Computed values

According to DFT (r2SCAN), HfZrRhCu in Amm2 has a density of states at the Fermi energy of 0.82 per eV per atom.